Compound, Symmetry, Theory, ⟨V_Bader⟩(Ag) [Å3], ⟨V_Bader⟩(C) [Å3], ⟨V_Bader⟩(N) [Å3], ⟨V_Bader⟩(H) [Å3]
C₁₆H₁₂Ag₂N₈, #2, r2SCAN+rVV10, 20.6, 9.3, 17.9, 6.6